Computed values

r²SCAN predicts that Hf(Rh)^0 (14-fold site) in hexagonal HfRh3Ge2 (#194) (36-atom cell, from the pure elements) has a formation energy E_f of 0.70 eV.
r²SCAN predicts that Zr(Nb) (next to 4 Nb and 12 V) in trigonal Nb3V8Mo (#156) (1 in 9) has an a-axis length of 5.067 Å, a cell length c of 8.065 Å, a mean dopant-site bond length (CN = 16) of 3.011 Å and a change in average atomic volume of 0.710 %.
mBEEF predicts that V(Nb)^0 (site 3 of 3) in tetragonal Nb5Ru3 (#123) (32-atom cell, Ru-rich) (remark: doubtful: it includes the strain energy of another functional's geometry) has a formation energy E_f of 1.78 eV.
r²SCAN gives Cl(Se) in monoclinic Mg2Zn2SeTe3 (#6) (1 in 4) an a-axis length of 7.646 Å, a lattice parameter b of 4.450 Å, a cell length c of 7.584 Å, a mean dopant-site bond length (CN = 4) of 3.026 Å and a change in average atomic volume of 2.948 %.
SG4 predicts that the (110) monoclinic Sr4Mg3Zn2 surface (#12) (17.0 Å film) has a density of states N(E) averaged over approximately EF ± 0.2 eV of 0.902 states/eV per atom.
GGA-PBEsol predicts that the (110) cubic Mg2YAg surface (#216) (12.4 Å film) has a WF of 3.65 eV.
MACE-MPA-0 (machine-learned potential) gives orthorhombic Ba2Mn2CoNiP4 (#21) a speed of sound (shear waves, polycrystal) of 2.769 km/s and a θD from elastic constants of 346.6 K.
HSE06 gives the (10-11) rhombohedral Co2Sb3 surface (#167) (10.5 Å film) a calculated electronic band gap of 0.00 eV.